First-principles data

| Formula | Case | Theory | Remark | Result |
|---|---|---|---|---|
| clean (0001) surface of ruthenium | reaction [C3H7O]* + HfCl4 → Cl* + [C3H7O]HfCl3* at a full inhibitor layer of isopropanol (bound by iPrOH → C3H7O* + ½ H2; 3.8 per nm²), less one molecule per cell,, slab cell with a surface area of 1.57 nm² | r2SCAN+rVV10 | not checked against measurements | reaction energy (from the separated reactants to the adsorbed products) -3.23 eV |
| reaction Mo(CH2CHCH2)Cp(CO)2* → MoCp(CO)2* + CH2CHCH2* on Mo(111) | - | optB88-vdW//rev-vdW-DF2 | this method puts whole depositions too far uphill | reaction energy (each species adsorbed separately) -1.54 eV |